## CoNi5PtRu in P4/mmm, No. 123
DFT-PBEsol results
formation energy: 0.04 eV/atom